When monoclinic InScAl2S6 (indium scandium aluminum sulfide) [Cm] is calculated with r2SCAN meta-GGA, the hole mass (harmonic mean over directions) is 2.124 m_e.
We ran SCAN on Si3CSn2 [P3m1] (+1.5% biaxial strain in the (0001) plane) (remark: doubtful: the average over energy may be far from the value at the Fermi level itself, and can even change the other way) and found that its density of states within about 0.2 eV of the Fermi level is 0.081 states/eV per atom.
We ran LAK on tetragonal NdOBr [P4/nmm] (remark: not the ground state) and found that its largest spin moment on one atom is 2.790 μB.
When rhombohedral In2GaAlSb4 (indium gallium aluminum antimonide) [R3m] is calculated with PBE+D3(BJ) (remark: without LO-TO splitting), the top optical phonon is 313 cm⁻¹.
When cubic MnS2 (manganese sulfide) [Fd-3m] is calculated with TPSS, the density of states within about 0.4 eV of the Fermi level is 0.306 states/eV per atom, the spin polarisation near the Fermi level is -12.71 % and the largest spin moment on one atom is 2.789 μB. Measurements on MnS2 (pyrite, Pa-3) find an ordered moment of 5 μB (for Mn).
When monoclinic WHf3Ge3Si5 [P2] is calculated with r2SCAN+rVV10 (remark: doubtful: it includes the strain energy of another functional's geometry), the energy of formation is -0.35 eV per atom.
We ran GFN1-xTB (tight binding) on rhombohedral CoNiSi4 (cobalt nickel silicide) [R-3m] (ε_biax = +1% in the (10-10) plane) and found that its energy relative to the unstrained cell is 1.230 meV/atom and its mean in-plane stress, positive in tension is 1.393 GPa.
We ran PET-OMAD-S (machine-learned potential) on GaBAs2 [P-4m2] and found that its volume is 17.8 Å³ per atom.
When monoclinic InGaO3 (indium gallium oxide) [Cm] (uniaxially strained by +1.6% along [001]) is calculated with HSE06@PBE, the calculated band gap is 2.66 eV. As measured, unstrained InGaO3 (β-Ga2O3 type, C2/m) has a band gap of 3.3 eV (approximate).
When Pb2Ge [Fm-3m] is calculated with DFT (PBEsol) (remark: without LO-TO splitting), the top optical phonon is 112 cm⁻¹.
We ran PET-OMat-S (machine-learned potential) on monoclinic CSi7 [Pm] and found that its elastic Debye temperature is 646.3 K.
When Mg3ZnO4 [Cmmm] is calculated with DFT (PBEsol), the calculated smallest direct gap is 3.342 eV.
We ran PET-OMAD-S (machine-learned potential) on ScAlN2 [P4/mmm] and found that its lowest optical phonon at the zone centre (negative if imaginary) is 191.4 cm⁻¹.
When a sheet of HgZnCl4 (on the lattice of HgZnBr4) is calculated with DFT-LDA, the electron affinity is 5.17 eV.
When trigonal Cd7HgS6Te2 [P3m1] (ε_biax = +2% in the (0001) plane) is calculated with PBE+D3(BJ), the calculated band gap is 0.00 eV.
We ran r2SCAN+rVV10 on a sheet of ordered MoS0.5Se1.5 and found that its calculated band gap is 1.61 eV.